[DFT-r2SCAN] Mn3Rh4Cu intermetallic in Pmmm, No. 47: field gradient Vzz (Cu) = -0.65 ×10²¹ V/m², field gradient's asymmetry (Cu) = 0.66, quadrupole coupling size (Cu) = 3.43 MHz, highest NQR line (Cu) = 1.83 MHz
[DFT-r2SCAN] TaVW intermetallic in Imma, No. 74: bulk modulus = 244 GPa
[r2SCAN+rVV10] C10H11N3O2 in P-1: volume = 9.2 Å³/atom
[DFT-r2SCAN] magnesium nickel phosphide MgNiP in Pnma, No. 62: mean Bader charge (Mg) = 1.66 e, mean Bader charge (Ni) = -0.25 e, mean Bader charge (P) = -1.40 e
[r2SCAN+rVV10 shifted to the HSE06 gap] C13H15NO in P-1, No. 2: onset of direct absorption at 1 per μm = 4.60 eV, calculated onset above band gap = 0.08 eV, onset of direct absorption at 10 per μm = 4.65 eV, direct absorption at 589 nm = 0.00 per μm, efficiency of an ideal solar cell 0.5 μm thick by direct absorption = 0.0 %
[DFT-HSE06] Th6BCl15 in Im-3m, No. 229: calculated band gap = 0.00 eV
[DFT-HSE06] Sr2H2IBr in P4mm, No. 99: calculated band gap = 4.45 eV
[DFT-r2SCAN] CaMg4Zn2 intermetallic in Cmmm, No. 65: field gradient Vzz (Ca) = 0.65 ×10²¹ V/m², field gradient's asymmetry (Ca) = 0.23, quadrupole coupling size (Ca) = 0.638 MHz, highest NQR line (Ca) = 0.136 MHz, field gradient Vzz (Zn) = -2.56 ×10²¹ V/m², field gradient's asymmetry (Zn) = 0.57